Simulation summary

We ran rev-vdW-DF2 on the reaction CH3CH2I* → C2H5* + I* on Cu(111) (remark: a structure isn't fully relaxed) and found that its C-I separation at the saddle point for the dissociating bond is 3.60 Å, its modulus of the imaginary harmonic frequency of the transition structure on a rigid slab is 103 cm-1, its Bader charge on the adsorbate in the transition state (net) is -0.21 e and its ZPE(TS) − ZPE(reactant state) is -0.16 eV.